Computed values

NaBaH3 [Pm-3m] was studied in DFT-r2SCAN, where its magnetic moment equals 0.00 μ_B/atom.

Within DFT-r2SCAN, KLiSiF6 [P42/mmc] is found to have a magnetic moment of 0.00 μ_B/atom.

Within DFT-r2SCAN, B2 ScRh is found to have a magnetic moment of 0.00 μ_B/atom.

Zr5C4N [R-3m] was studied in DFT-r2SCAN, where its magnetic moment equals 0.00 μ_B/atom.

Within DFT-r2SCAN, calcium gallium aluminum oxide (CaGaAlO4) [P21/m] is found to have a magnetic moment of 0.00 μ_B/atom.

Within DFT-PBE, intermetallic Th5Sn3 [P63/mcm] is found to have a magnetic moment of 0.00 μ_B/atom.

Within optB86b-vdW, YTeSe4 [Cmc21] is found to have a magnetic moment of 0.00 μ_B/atom.

strontium titanium tantalum oxide (Sr3Ti2Ta2O12) [R32] was studied in DFT-r2SCAN, where its magnetic moment equals 0.00 μ_B/atom.

actinium bismuth iodide (Ac2BiI2) [R-3m] was studied in r2SCAN+rVV10, where its magnetic moment equals 0.00 μ_B/atom.

Within DFT-r2SCAN, barium strontium hafnium oxide (BaSrHf2O6) [I-42m] is found to have a magnetic moment of 0.00 μ_B/atom.

scheelite SrWO4 [I41/a] was studied in r2SCAN+rVV10, where its magnetic moment equals 0.00 μ_B/atom.

Within HSE06+D3, copper scandium selenide (CuScSe2) [P3m1] is found to have a magnetic moment of 0.00 μ_B/atom.

Within DFT-r2SCAN, Ca3NdNi4 [Pm] (remark: 4f moments left out) is found to have a magnetic moment of 0.00 μ_B/atom.

Within DFT-r2SCAN, cubic double perovskite Ba2ZnUO6 is found to have a magnetic moment of 0.00 μ_B/atom.

Within DFT-r2SCAN, ordered Ta0.8Nb0.2C [P63/mmc] is found to have a magnetic moment of 0.00 μ_B/atom.

strontium tin selenide (Sr3Sn4Se7) [Cm] was studied in r2SCAN+rVV10, where its magnetic moment equals 0.00 μ_B/atom.